[PBEsol] CrC2 (P6/mmm), on the lattice of CrB2: mean nearest-neighbour distance = 1.888 angstrom, average of the 3 shortest interatomic distances from the C site = 1.709 angstrom